First-principles data

LDA predicts that the (101̄0) face of NiAs-type SnCu (slab thickness = 10.6 Å) has a work function Φ of 4.6 eV.